{"formula": "BF₃ adsorbed on OH-terminated 4H-SiC(0001), with one OH on each top Si atom", "case": "molecularly adsorbed at 1.02 per nm²", "xc": "r²SCAN+rVV10", "remark": "an idealized termination", "minimum B-O distance between adsorbate B and surface O [Å]": 1.63, "shortest H···F hydrogen-bond distance (surface O-H donor) [Å]": 1.66, "maximum adsorption-induced B–F bond length change [Å]": 0.069}
{"formula": "BMe3 adsorbed on Ru(0001), with a quarter layer of O in hcp hollows (2×2)", "case": "molecularly adsorbed at 0.99 per nm²", "xc": "r²SCAN+rVV10", "minimum B-O distance between adsorbate B and surface O [Å]": 1.64, "maximum adsorption-induced B–C bond length change [Å]": 0.069, "maximum adsorption-induced C–H bond length change [Å]": 0.043}
{"formula": "BCl₃ on hydroxylated wurtzite ZnO (10-10) with 3.0 on-top OH, 3.0 bridging OH and 3.0 co-adsorbed H₂O molecules per nm²", "case": "molecularly adsorbed at 0.75 per nm²", "xc": "r²SCAN+rVV10", "remark": "at best metastable, as a reacted form is lower in r2SCAN+rVV10; a bond of the surface opens", "minimum B-O distance between adsorbate B and surface O [Å]": 1.42, "shortest H···Cl hydrogen-bond distance (surface O-H donor) [Å]": 2.24, "maximum adsorption-induced B–Cl bond length change [Å]": 0.190}
{"formula": "BF₃ on TiN(111) with θ(O) = 1 ML in the next N lattice positions and θ(H) = 1/3 ML on top of the O", "case": "molecularly adsorbed at 1.08 per nm²", "xc": "r²SCAN+rVV10", "remark": "an idealized termination", "minimum B-O distance between adsorbate B and surface O [Å]": 1.52, "shortest H···F hydrogen-bond distance (surface O-H donor) [Å]": 1.76, "maximum adsorption-induced B–F bond length change [Å]": 0.083}
{"formula": "BF₃ adsorbed on OH-terminated amorphous Al₂O₃ (7.2 OH nm⁻²)", "case": "molecularly adsorbed at 0.90 per nm²", "xc": "r²SCAN+rVV10", "remark": "one small patch, and a learned potential made the glass; the surface is metastable, as it has a lower form; a bond of the surface opens", "minimum B-O distance between adsorbate B and surface O [Å]": 1.53, "shortest H···F hydrogen-bond distance (surface O-H donor) [Å]": 2.03, "maximum adsorption-induced B–F bond length change [Å]": 0.107}
{"formula": "BCl3 adsorbed on Ir(111), with a quarter layer of O in fcc hollows (2×2)", "case": "coverage 0.98 per nm², intact", "xc": "rev-vdW-DF2", "remark": "partly dissociated, with a bond stretched by over 18%; a bond of the surface opens", "minimum B-O distance between adsorbate B and surface O [Å]": 1.34}
{"formula": "BCl₃ adsorbed on OH-terminated amorphous SiO₂ (4.1 OH nm⁻²)", "case": "molecularly adsorbed at 0.69 per nm²", "xc": "r²SCAN+rVV10", "remark": "one small patch, and a learned potential made the glass; the surface is metastable, as it has a lower form", "minimum B-O distance between adsorbate B and surface O [Å]": 1.53, "shortest H···Cl hydrogen-bond distance (surface O-H donor) [Å]": 2.31, "maximum adsorption-induced B–Cl bond length change [Å]": 0.152}